[r²SCAN] ε-Ag₃Sn, Cd_Ag (site 2 of 2), 1 out of 24: density of states within about 0.4 eV of the Fermi energy = 0.274 states/eV per atom
[GGA-PBE] Si2N2O, (010) film, about 8 Å thick, with Sb for the outermost N: ionization energy = 4.13 eV
[PET-OMat-S (machine-learned potential)] In₂Ga₂AlAs₅ [R3m]: atomic volume = 26.1 Å^3/atom
[GGA-PBEsol] Si₂GeO₆ [C2], neutral Vac_O (site 2 of 3), supercell of 36 atoms: average outward movement of the atoms coordinating the defect site = -0.268 Å, maximum host-atom displacement Δr_max = 0.572 Å
[MACE-MPA-0 (machine-learned potential)] ScIn₃O₆ [R32]: atomic volume = 12.9 Å^3/atom
[RPBE] (100)-oriented ordered W₀.₅Mo₀.₅Si₂ surface [C2/m], 15.6 Å thick (remark: doubtful: it includes the strain energy of another functional's geometry): surface energy = 2.28 J/m²
[MEAM (force field)] hcp Ir [P63/mmc], (10-10) surface, 11.9 Å film: surface energy = 2.86 J/m²
[r²SCAN+D4] (11-20)-oriented InGa₂AsSb₂ surface [P3m1], 8.8 Å thick: computed Eg (direct) = 0.990 eV
[GGA-PBEsol] (010)-oriented orthorhombic platinum monogermanide surface, 3.7 Å thick: work function φ = 4.97 eV
[LDA] Ca₃Ga₈ [C2/m], Pb_Ga (site 2 of 4), 1 out of 24: density of states within about 0.4 eV of the Fermi energy = 0.324 states/eV per atom
[HSE] ZnGeAs2, (110) film, about 8 Å thick, with Bi for the outermost As: ionization energy = 4.65 eV
[GGA-PBEsol] Co3Cu3Sn2 [Pmm2]: atomic volume = 12.9 Å^3/atom
[GGA-PBE] (0001)-oriented ferric oxide surface [R-3c], 8.9 Å thick (remark: doubtful): density of states within about 0.2 eV of the Fermi energy = 0.888 states/eV per atom, near-EF spin polarization = -70.54 %
[PET-OMAD-S (machine-learned potential)] Au₂AgSn [P-6m2], As_Sn, 1 out of 8: substitutional energy = 0.75 eV
[PBE+D3] (11-20)-oriented sodium bismuth sulfide surface [R-3m], 8.0 Å thick: EA = 2.86 eV
[LDA] HfZr₂Se₆ [C2/m], 2D sheet, number of layers: 2: EA = 5.52 eV